Computed values

With transition-state theory on r2SCAN+rVV10 (no better than guessing on published processes), we obtain for the initial uptake of bis(tert-butylimido)bis(dimethylamido)molybdenum after the inhibitor trimethoxy(propyl)silane (100 Pa; a full layer wherever it stays) on bare W(110) versus amorphous Si$_3$N$_4$ with surface densities of 4.3 nm⁻² NH$_2$ and 4.3 nm⁻² NH (p$_{precursor}$ = 10 Pa) (remark: this method missed its lab check on sticking probabilities; first steps on ideal surfaces, not a film's selectivity; one patch of a glass that a learned potential made; the limits are for a further step that takes 1 s or no time; the slab has a lower form; this approach missed its lab check on selectivity) a lower bound on log10(r$_{uptake}$ on W(110) / r$_{uptake}$ on Si$_3$N$_4$) at 150 °C of -30.8 and an upper bound of log_10(r_W(110)/r_Si$_3$N$_4$), r = uptake rate, at 150 °C of -24.4.